Relaxed structures from a DFT study of Sn on In's site next to a vacancy of In in InGaAs2 (P-4m2)

They can include metastable forms and reference structures, such as a clean host or a free molecule. Learned potentials proposed many of the starting structures, and made any amorphous part.

A periodic cell (As128Ga64In62Sn, charge -2), relaxed in HSE06:
255
Lattice="-16.6389 0 11.8529 16.6389 0 11.8529 0 16.6389 -11.8529" pbc="T T T"
As 0.044 14.586 -10.27
Ga -2.065 14.581 -8.913
In -4.151 12.491 -5.937
In 0.021 12.488 -5.94
As 0.009 6.234 -4.326
As -4.158 10.406 -4.337
As 0.003 10.405 -4.337
As 4.157 10.399 -4.334
As -8.337 14.567 -4.316
As -4.161 14.562 -4.33
As 0.003 14.562 -4.333
As 4.161 14.56 -4.34
As 8.32 14.562 -4.334
Ga -2.077 6.241 -2.969
Ga -6.243 10.417 -2.963
Ga -2.077 10.403 -2.968
Ga 2.082 10.389 -2.961
Ga -6.254 14.577 -2.965
Ga -2.079 14.562 -2.967
Ga 2.087 14.557 -2.968
Ga 6.237 14.555 -2.969
Ga -10.4 14.688 -2.881
As -2.078 8.321 -1.596
As 2.083 8.306 -1.594
As -6.255 12.49 -1.593
As -2.084 12.48 -1.595
As 2.079 12.475 -1.595
As 6.238 12.474 -1.595
In 0.038 4.143 -0.028
In -4.156 4.166 -0.005
In -8.325 8.335 0.005
In -4.161 8.325 -0.001
In 0.005 8.302 0.002
In 4.162 8.282 0.009
In 8.314 8.304 0.005
In -8.353 12.514 0
In -4.174 12.486 -0.004
In -0.003 12.474 0
In 4.158 12.469 0.005
In 8.317 12.474 0.002
In -12.464 12.649 0.098
As -12.46 14.904 1.401
As -4.159 2.087 1.595
As 0.044 2.053 1.583
As -8.323 6.245 1.597
As -4.158 6.242 1.596
As 0.011 6.215 1.593
As 4.164 6.189 1.58
As 8.312 6.222 1.594
As -12.475 10.449 1.581
As -8.327 10.416 1.594
As -4.164 10.404 1.597
As 0 10.391 1.595
As 4.159 10.383 1.593
As 8.316 10.394 1.596
As 12.481 10.396 1.596
As -8.361 14.59 1.59
As -4.176 14.562 1.595
As -0.006 14.557 1.593
As 4.157 14.556 1.596
As 8.317 14.558 1.595
As 12.48 14.551 1.595
Ga -2.065 2.058 2.941
Ga 2.257 2.056 2.887
Ga 6.117 2.074 2.885
Ga -14.381 14.582 2.888
Ga -10.522 14.564 2.885
Ga -6.283 14.568 2.939
Ga -6.242 2.08 2.966
Ga -10.404 6.235 2.973
Ga -6.242 6.239 2.965
Ga -2.069 6.232 2.957
Ga 2.103 6.225 2.964
Ga 6.227 6.23 2.969
Ga 10.387 6.232 2.963
Ga -14.536 10.413 2.964
Ga -10.412 10.409 2.969
Ga -6.252 10.407 2.963
Ga -2.081 10.4 2.965
Ga 2.081 10.399 2.968
Ga 6.235 10.404 2.973
Ga 10.397 10.399 2.965
Ga -2.093 14.56 2.957
Ga 2.074 14.562 2.968
Ga 6.236 14.564 2.974
Ga 10.397 14.559 2.966
As -2.069 0 4.333
As 2.089 0 4.312
As -2.065 4.144 4.316
As 2.084 4.133 4.303
As 6.231 4.143 4.315
As -6.244 4.159 4.335
As -10.401 8.319 4.333
As -6.244 8.321 4.332
As -2.076 8.315 4.331
As 2.083 8.315 4.33
As 6.238 8.32 4.333
As 10.395 8.318 4.333
As -14.555 12.505 4.303
As -10.408 12.496 4.315
As -6.247 12.49 4.329
As -2.077 12.482 4.336
As 2.083 12.481 4.335
As 6.231 12.484 4.342
As 10.394 12.479 4.335
As 14.574 12.495 4.316
In -8.318 0 5.942
In -4.156 0 5.923
In 0.034 0 5.913
In 4.171 0 5.899
In 8.291 0 5.907
In -8.326 4.143 5.942
In -4.151 4.148 5.916
In 0.021 4.15 5.912
In 4.159 4.161 5.91
In 8.301 4.156 5.914
In -16.632 8.315 5.93
In -12.478 8.308 5.934
In -8.325 8.311 5.933
In -4.16 8.316 5.923
In 0.007 8.323 5.929
In 4.16 8.331 5.934
In 8.314 8.328 5.933
In 12.479 8.323 5.924
In -12.48 12.477 5.91
In -8.338 12.483 5.914
In -4.165 12.486 5.924
In 0.006 12.492 5.938
In 8.313 12.496 5.942
In -12.486 4.127 5.955
In 4.153 12.512 5.955
As -8.337 2.072 7.537
As -4.161 2.077 7.523
As 0.003 2.076 7.52
As 4.161 2.078 7.513
As 8.32 2.077 7.519
As 12.487 2.071 7.53
As -12.477 6.229 7.527
As -8.326 6.232 7.528
As -4.158 6.232 7.515
As 0.003 6.234 7.515
As 4.157 6.239 7.519
As 8.316 6.237 7.519
As 12.478 6.239 7.519
As -8.323 10.401 7.518
As -4.161 10.4 7.518
As 0.008 10.404 7.527
As 4.162 10.41 7.527
As 8.312 10.407 7.529
As -4.152 14.567 7.53
As 0.024 14.569 7.538
As -12.483 2.067 7.558
As 4.156 14.572 7.558
Ga -6.254 2.062 8.888
Ga -2.079 2.076 8.886
Ga 2.087 2.082 8.885
Ga 6.237 2.084 8.885
Ga 10.397 2.083 8.887
Ga -14.548 6.203 8.91
Ga -10.405 6.195 8.917
Ga -6.243 6.222 8.89
Ga -2.077 6.236 8.885
Ga 2.082 6.25 8.892
Ga 10.395 6.247 8.887
Ga 6.236 6.252 8.892
Ga -10.403 10.387 8.892
Ga -6.245 10.392 8.887
Ga -2.077 10.398 8.884
Ga 2.091 10.435 8.91
Ga 6.233 10.443 8.917
Ga -2.055 14.545 8.881
Ga -6.242 14.556 8.886
Ga -14.554 1.974 8.973
Ga -10.4 1.951 8.972
Ga 2.085 14.664 8.973
As -6.308 0 10.276
As -2.103 0 10.262
As 2.075 0 10.258
As 6.242 0 10.257
As 10.416 0 10.258
As -14.511 4.126 10.267
As -10.429 4.117 10.263
As -6.254 4.149 10.26
As -2.084 4.158 10.258
As 2.079 4.164 10.258
As 6.238 4.165 10.258
As 10.399 4.164 10.258
As 14.567 4.164 10.26
As -10.402 8.304 10.258
As -6.242 8.311 10.257
As -2.078 8.318 10.257
As 2.083 8.333 10.259
As 6.237 8.334 10.258
As 10.397 8.328 10.257
As -6.24 12.475 10.258
As -2.072 12.475 10.26
As 2.128 12.512 10.267
As 6.21 12.522 10.263
As -10.748 0 10.428
As -14.246 0 10.474
Sn -16.507 0 11.782
In -8.51 0 11.772
In -4.21 0 11.843
In -0.014 0 11.849
In -4.174 4.153 11.849
In -4.156 12.473 11.848
In 0.038 12.496 11.825
In 4.159 0 11.854
In 8.326 0 11.852
In 12.487 0 11.872
In -8.352 4.125 11.853
In -0.003 4.164 11.853
In 4.158 4.169 11.858
In 8.317 4.164 11.855
In -4.161 8.314 11.852
In 0.005 8.336 11.855
In 4.162 8.357 11.862
In -12.464 3.99 11.951
As -12.459 1.735 13.255
As -8.361 2.049 13.443
As -4.176 2.076 13.448
As -0.006 2.081 13.446
As 4.157 2.082 13.449
As 8.317 2.081 13.448
As 0 6.248 13.448
As 4.159 6.256 13.447
As 0.011 10.423 13.446
As -4.163 6.234 13.45
Ga -6.283 2.071 14.792
Ga -2.093 2.079 14.81
Ga 2.074 2.076 14.821
Ga 6.236 2.075 14.827
Ga -2.081 6.239 14.818
Ga 2.082 6.24 14.821
Ga -2.069 10.406 14.81
As -10.4 0 16.158
As -6.251 0 16.182
As -2.082 0 16.182
As 2.082 0 16.191
As 6.234 0 16.197
As 10.398 0 16.184
As -6.246 4.149 16.182
As -2.077 4.156 16.189
As 2.083 4.158 16.188
As 6.232 4.154 16.195
As -2.076 8.324 16.184
As 2.083 8.323 16.183
In -4.17 0 17.768
In -0.006 0 17.785
In 4.155 0 17.812
In 0.006 4.147 17.791
In -4.165 4.153 17.777
As 0.025 2.069 19.391
Ga -2.054 2.094 20.734
As -2.049 0 22.133

A periodic cell (As128Ga64In62Sn, net moment 2 μB), relaxed in DD-r2SCAN (8% exact exchange):
255
Lattice="-16.578 0 11.8196 16.578 0 11.8196 0 16.578 -11.8196" pbc="T T T"
In 0.008 16.549 -11.794
As 0.044 14.479 -10.215
Ga -2.048 14.494 -8.873
As -2.07 16.566 -7.504
As 2.08 16.563 -7.498
In 0 8.296 -5.907
In -4.146 12.432 -5.909
In 0.007 12.442 -5.908
In 4.144 12.429 -5.906
In -4.147 16.567 -5.908
In 0.001 16.571 -5.908
In 8.287 16.571 -5.908
As -0.001 6.215 -4.316
As -4.163 10.365 -4.308
As -0.007 10.367 -4.31
As 4.144 10.363 -4.303
As -8.333 14.492 -4.286
As -4.168 14.499 -4.306
As -0.011 14.506 -4.303
As 4.144 14.503 -4.308
As 8.299 14.506 -4.303
Ga 2.069 6.217 -2.955
Ga -2.087 10.364 -2.953
Ga 2.067 10.361 -2.949
Ga 6.221 10.361 -2.949
Ga -6.251 14.488 -2.947
Ga -2.091 14.504 -2.949
Ga 2.069 14.508 -2.95
Ga 6.219 14.508 -2.95
As -2.082 8.288 -1.594
As 2.068 8.284 -1.59
As -6.331 12.429 -1.572
As -2.12 12.433 -1.586
As 2.059 12.434 -1.588
As 6.229 12.434 -1.588
As -10.39 16.536 -1.578
As -6.242 16.569 -1.593
In -4.149 4.143 0.004
In -0.01 4.136 0.002
In -4.159 8.288 -0.001
In -0.009 8.285 -0.002
In 4.144 8.268 0
In -8.503 12.434 -0.034
In -4.219 12.432 -0.003
In -0.03 12.434 -0.005
In 4.144 12.431 -0.003
In 8.317 12.434 -0.005
In -8.298 16.549 0.025
In -4.162 16.574 0
In 12.45 16.574 0
Sn -12.434 16.416 0.072
As -12.434 14.183 1.44
As 4.144 2.012 1.575
As -4.148 2.067 1.598
As -0.006 2.062 1.594
As -8.293 6.226 1.594
As -4.152 6.216 1.598
As -0.009 6.21 1.59
As 4.144 6.182 1.588
As 8.297 6.21 1.59
As -12.434 10.418 1.608
As -8.309 10.378 1.588
As -4.156 10.362 1.593
As -0.009 10.36 1.588
As 4.144 10.351 1.587
As 8.297 10.36 1.588
As 12.444 10.362 1.593
As -8.334 14.479 1.604
As -4.163 14.502 1.595
As -0.011 14.506 1.589
As 4.144 14.511 1.586
As 8.298 14.506 1.589
As 12.451 14.502 1.595
Ga 2.065 6.204 2.945
Ga 6.223 6.204 2.944
Ga -6.232 10.369 2.947
Ga 2.067 10.358 2.944
Ga 6.221 10.358 2.944
Ga -14.409 14.524 2.906
Ga -10.459 14.524 2.906
Ga -6.243 14.494 2.946
Ga 2.068 14.504 2.944
Ga 6.22 14.504 2.944
Ga 2.054 2.041 2.964
Ga -6.223 2.068 2.962
Ga -2.078 2.065 2.961
Ga -10.365 6.237 2.952
Ga -6.225 6.218 2.961
Ga -2.078 6.216 2.958
Ga 10.366 6.216 2.958
Ga -14.506 10.399 2.965
Ga -10.362 10.399 2.965
Ga -2.079 10.363 2.953
Ga 10.367 10.363 2.953
Ga -2.082 14.503 2.952
Ga 10.369 14.503 2.952
As -6.224 4.141 4.323
As -2.075 4.141 4.316
As 2.079 4.13 4.302
As 6.209 4.13 4.302
As -10.37 8.305 4.318
As -6.221 8.296 4.315
As -2.071 8.292 4.317
As 2.067 8.279 4.296
As 6.221 8.279 4.296
As 10.359 8.292 4.317
As -6.222 12.432 4.32
As -2.072 12.435 4.317
As 2.069 12.432 4.302
As 6.219 12.432 4.302
As 10.36 12.435 4.317
As 14.51 12.432 4.32
As -14.502 12.466 4.319
As -10.367 12.466 4.319
As -10.37 16.563 4.322
As -6.22 16.566 4.315
As -2.065 16.57 4.325
As 10.352 16.57 4.325
In 4.144 0.005 5.922
In -12.434 4.148 5.907
In -8.3 4.135 5.918
In -4.147 4.142 5.913
In 0.004 4.138 5.904
In 4.144 4.137 5.91
In 8.284 4.138 5.904
In 12.435 4.142 5.913
In -12.434 8.294 5.92
In -8.29 8.296 5.912
In -4.144 8.296 5.91
In 0.009 8.297 5.912
In 4.144 8.274 5.881
In 8.279 8.297 5.912
In 12.432 8.296 5.91
In -8.297 12.442 5.912
In -4.144 12.432 5.911
In 0.005 12.435 5.911
In 4.144 12.421 5.895
In 8.282 12.435 5.911
In -4.143 16.567 5.911
In 0.017 16.558 5.921
In 8.271 16.558 5.921
As -12.434 2.065 7.495
As -8.307 2.054 7.519
As -4.151 2.066 7.504
As -0.001 2.07 7.504
As 4.144 2.074 7.514
As 8.289 2.07 7.504
As 12.439 2.066 7.504
As -12.434 6.214 7.508
As -8.29 6.215 7.503
As -4.143 6.218 7.502
As 0.004 6.215 7.495
As 4.144 6.214 7.493
As 8.284 6.215 7.495
As 12.431 6.218 7.502
As 4.144 10.336 7.461
As -8.283 10.367 7.51
As -4.128 10.365 7.512
As 0.024 10.37 7.508
As 8.264 10.37 7.508
As -4.122 14.499 7.514
As 0.043 14.492 7.533
As 4.144 14.51 7.467
Ga -14.482 2.066 8.878
Ga -10.386 2.066 8.878
Ga -6.223 2.064 8.868
Ga -2.077 2.072 8.864
Ga 2.069 2.078 8.87
Ga 6.218 2.078 8.87
Ga 10.364 2.072 8.864
Ga -10.359 6.217 8.864
Ga -6.213 6.217 8.864
Ga -2.067 6.221 8.862
Ga 2.075 6.227 8.86
Ga 6.213 6.227 8.86
Ga 10.355 6.221 8.862
Ga 14.5 6.217 8.864
Ga -6.203 10.364 8.867
Ga -2.043 10.369 8.868
Ga 2.11 10.423 8.873
Ga 6.178 10.423 8.873
Ga 10.331 10.369 8.868
Ga 2.135 14.391 8.899
Ga 6.153 14.391 8.899
Ga -6.199 14.504 8.87
Ga -2.039 14.488 8.873
As -2.087 0.001 10.227
As 2.067 0.005 10.229
As 6.221 0.005 10.229
As 10.375 0.001 10.227
As -14.514 4.139 10.227
As -10.355 4.139 10.227
As -6.213 4.14 10.224
As -2.073 4.147 10.223
As 10.361 4.147 10.223
As 14.501 4.14 10.224
As 2.071 4.156 10.225
As 6.217 4.156 10.225
As -10.358 8.284 10.229
As -6.208 8.288 10.225
As -2.058 8.292 10.225
As 2.071 8.31 10.197
As 6.217 8.31 10.197
As 10.346 8.292 10.225
As -6.17 12.433 10.233
As -1.959 12.429 10.248
As 2.1 16.536 10.242
As -2.049 16.569 10.227
As 2.422 12.396 10.321
As 5.865 12.396 10.321
In -0.01 0.003 11.818
In 4.144 0.015 11.818
In 8.298 0.003 11.818
In -12.434 4.115 11.8
In -8.28 4.136 11.822
In -4.141 4.143 11.824
In -0.001 4.153 11.819
In 4.144 4.185 11.818
In 8.288 4.153 11.819
In -8.281 8.285 11.818
In -4.131 8.288 11.818
In 0.021 8.301 11.818
In 8.267 8.301 11.818
In 4.144 8.371 11.779
In -4.071 12.432 11.817
In 0.213 12.434 11.786
As -8.284 2.062 13.414
As -4.142 2.067 13.418
As -0.003 2.077 13.41
As 4.144 2.098 13.407
As 8.291 2.077 13.41
As -4.139 6.216 13.418
As 0.003 6.226 13.413
As 4.144 6.28 13.404
As 0.018 10.378 13.407
Ga -10.344 2.041 14.784
Ga -6.212 2.065 14.781
Ga -2.068 2.068 14.781
Ga 2.07 2.083 14.766
Ga 6.217 2.083 14.766
Ga -2.065 6.218 14.78
Ga 2.074 6.237 14.772
Ga -2.059 10.369 14.766
As 2.068 0.005 16.12
As 6.22 0.005 16.12
As -6.216 4.141 16.136
As -2.066 4.141 16.143
As 2.075 4.155 16.13
As 6.213 4.155 16.13
As -2.069 8.296 16.134
As 2.08 8.305 16.138
In 4.144 0 17.704
In 0.01 4.135 17.738
As 0.017 2.054 19.338
Ga -2.067 2.064 20.687

A periodic cell (As128Ga64In62Sn, charge -1, net moment 1 μB), relaxed in DD-r2SCAN (8% exact exchange):
255
Lattice="-16.578 0 11.8196 16.578 0 11.8196 0 16.578 -11.8196" pbc="T T T"
As 0.05 14.537 -10.217
Ga -2.04 14.522 -8.877
In 0.005 8.289 -5.907
In -4.145 12.446 -5.908
In 0.008 12.443 -5.912
In 4.144 12.429 -5.899
In 0.031 16.574 -5.927
In 4.144 16.576 -5.926
In 8.256 16.574 -5.927
As 0.009 6.213 -4.314
As -4.15 10.368 -4.316
As 0 10.365 -4.316
As 4.144 10.359 -4.305
As -8.329 14.514 -4.289
As -4.167 14.516 -4.306
As -0.007 14.512 -4.311
As 4.144 14.51 -4.31
As 8.295 14.512 -4.311
Ga -6.223 10.372 -2.95
Ga -2.075 10.361 -2.955
Ga -2.086 14.51 -2.954
Ga 2.07 14.503 -2.953
Ga 6.217 14.503 -2.953
Ga 2.07 10.351 -2.946
Ga 6.217 10.351 -2.946
Ga -6.251 14.528 -2.944
Ga -10.423 14.615 -2.924
As -2.07 8.286 -1.596
As 2.074 8.275 -1.592
As -6.242 12.444 -1.59
As -2.086 12.435 -1.593
As 2.068 12.429 -1.591
As 6.22 12.429 -1.591
In -4.129 4.143 -0.002
In 0.034 4.121 -0.004
In 4.144 8.241 0.009
In -8.28 8.3 0.004
In -4.139 8.29 0.005
In 0.002 8.274 0.004
In -4.162 12.44 0.001
In -0.009 12.43 -0.001
In 4.144 12.418 0.001
In 8.297 12.43 -0.001
In -8.304 12.467 0.025
Sn -12.435 12.56 0.085
As -12.434 14.809 1.397
As -4.124 2.072 1.596
As 0.06 2.066 1.606
As -8.281 6.223 1.591
As -4.137 6.216 1.599
As 0.011 6.203 1.595
As 4.144 6.157 1.584
As 8.277 6.203 1.595
As 4.144 10.338 1.587
As -12.434 10.386 1.581
As -8.286 10.374 1.596
As -4.144 10.366 1.599
As -0.003 10.356 1.59
As 8.291 10.356 1.59
As 12.431 10.366 1.599
As -8.34 14.536 1.604
As -4.165 14.512 1.595
As -0.011 14.507 1.589
As 4.144 14.502 1.587
As 8.298 14.507 1.589
As 12.452 14.512 1.595
Ga -2.031 2.066 2.936
Ga 2.21 2.08 2.898
Ga 6.078 2.08 2.899
Ga -10.355 6.226 2.948
Ga 2.071 10.356 2.949
Ga 6.216 10.355 2.949
Ga -14.393 14.506 2.899
Ga -10.476 14.506 2.9
Ga -6.25 14.522 2.944
Ga 2.068 14.512 2.946
Ga 6.22 14.512 2.946
Ga -6.205 2.071 2.952
Ga -6.211 6.216 2.959
Ga -2.057 6.213 2.957
Ga 2.088 6.203 2.961
Ga 6.2 6.203 2.961
Ga 10.345 6.213 2.957
Ga -14.522 10.39 2.969
Ga -10.346 10.39 2.969
Ga -6.215 10.369 2.963
Ga -2.068 10.365 2.961
Ga 10.356 10.365 2.961
Ga 14.502 10.369 2.963
Ga -2.083 14.511 2.953
Ga 10.371 14.511 2.952
As -2.06 0.005 4.318
As 2.087 -0.001 4.292
As -6.219 4.141 4.32
As -2.064 4.137 4.313
As 2.082 4.134 4.315
As 6.206 4.134 4.315
As -10.369 8.3 4.307
As -6.218 8.292 4.319
As -2.066 8.292 4.322
As 2.073 8.288 4.314
As 6.215 8.288 4.314
As 10.353 8.292 4.322
As -6.223 12.448 4.316
As -2.068 12.442 4.323
As 2.067 12.433 4.3
As 6.221 12.433 4.3
As 10.355 12.442 4.323
As 14.51 12.448 4.315
As -14.494 12.455 4.314
As -10.374 12.455 4.315
In -8.295 0.001 5.919
In -4.138 0.003 5.907
In -8.298 4.134 5.918
In -4.14 4.138 5.908
In 0.013 4.139 5.903
In 8.274 4.139 5.903
In 4.144 4.15 5.911
In -12.434 8.291 5.917
In -8.295 8.289 5.912
In -4.142 8.291 5.912
In 0.01 8.298 5.92
In 4.144 8.286 5.909
In 8.278 8.298 5.92
In 12.429 8.291 5.912
In -8.299 12.443 5.908
In -4.145 12.446 5.912
In 4.144 12.431 5.884
In 0.013 12.451 5.92
In 8.275 12.451 5.92
As -12.435 2.096 7.469
As -8.319 2.065 7.519
As -4.162 2.069 7.512
As -0.004 2.066 7.502
As 4.144 2.069 7.503
As 8.291 2.066 7.503
As 12.449 2.069 7.512
As -12.434 6.216 7.501
As -8.3 6.213 7.506
As -4.147 6.215 7.502
As -0.002 6.216 7.503
As 4.144 6.22 7.513
As 8.29 6.216 7.504
As 12.435 6.215 7.502
As -8.291 10.365 7.504
As -4.141 10.368 7.504
As 0.014 10.378 7.519
As 4.144 10.367 7.497
As 8.273 10.378 7.519
As -4.124 14.516 7.514
As 0.039 14.514 7.53
As 4.143 14.495 7.464
Ga -14.463 2.02 8.896
Ga -10.407 2.023 8.895
Ga -6.247 2.065 8.87
Ga -2.082 2.07 8.861
Ga 2.071 2.072 8.861
Ga 6.216 2.072 8.861
Ga 10.369 2.07 8.861
Ga -14.497 6.188 8.882
Ga -10.372 6.188 8.882
Ga -6.223 6.21 8.863
Ga -2.075 6.218 8.864
Ga 2.069 6.217 8.864
Ga 6.219 6.217 8.864
Ga 10.363 6.218 8.864
Ga 14.511 6.21 8.863
Ga -6.216 10.361 8.865
Ga -2.067 10.372 8.87
Ga 2.093 10.368 8.879
Ga 6.194 10.368 8.879
Ga -6.204 14.51 8.866
Ga -2.04 14.528 8.875
Ga 2.131 14.618 8.897
As -2.121 0.002 10.232
As 2.059 0 10.229
As 6.229 0 10.229
As 10.409 0.002 10.232
As -14.466 4.122 10.235
As -10.403 4.122 10.235
As -6.236 4.143 10.228
As -2.083 4.145 10.225
As 2.068 4.147 10.227
As 6.219 4.146 10.227
As 10.371 4.145 10.225
As 14.524 4.142 10.228
As -10.364 8.276 10.228
As -6.22 8.286 10.224
As -2.078 8.295 10.225
As 2.062 8.293 10.228
As 6.225 8.293 10.228
As 10.366 8.295 10.225
As -6.205 12.435 10.226
As -2.048 12.445 10.229
As 2.103 12.467 10.241
As 6.184 12.466 10.241
As -14.147 0.023 10.315
As -10.715 0.023 10.312
As -6.341 0.007 10.254
In -16.347 0.017 11.796
In -8.519 0.017 11.799
In -4.224 0.005 11.814
In -0.029 0.001 11.813
In 4.144 0.001 11.815
In 8.317 0.001 11.813
In 12.511 0.005 11.814
In -8.324 4.122 11.815
In -4.161 4.143 11.818
In -0.009 4.148 11.816
In 8.297 4.148 11.816
In 4.144 4.156 11.818
In -8.293 8.274 11.823
In -4.151 8.29 11.824
In -0.011 8.3 11.824
In 4.144 8.298 11.799
In -4.128 12.44 11.821
In 0.013 12.467 11.845
In -12.435 3.966 11.918
As -12.434 1.738 13.259
As -8.35 2.067 13.426
As -4.167 2.072 13.415
As -0.012 2.074 13.409
As 4.144 2.078 13.408
As 8.3 2.074 13.408
As -4.154 6.216 13.418
As -0.009 6.223 13.41
As 4.144 6.237 13.411
As -0.005 10.374 13.415
Ga -6.26 2.066 14.756
Ga -2.086 2.071 14.772
Ga 2.066 2.075 14.767
Ga 6.222 2.075 14.766
Ga -2.08 6.216 14.779
Ga 2.064 6.226 14.768
As -10.377 -0.001 16.111
As -6.23 0.005 16.137
As -2.073 0 16.139
As 2.068 0.003 16.127
As 6.219 0.003 16.126
As 10.36 0 16.139
As -6.226 4.137 16.133
As -2.071 4.141 16.139
As 2.066 4.153 16.121
As 6.221 4.153 16.121
As -2.072 8.292 16.139
As 2.078 8.3 16.127
In -4.152 0.003 17.727
In 0.004 0.001 17.738
In 4.144 0.013 17.722
In -4.15 4.138 17.727
In 0.007 4.134 17.738
In 4.144 4.157 17.708
As 0.029 2.065 19.338
Ga -2.043 2.065 20.69
As -1.949 0.007 22.073
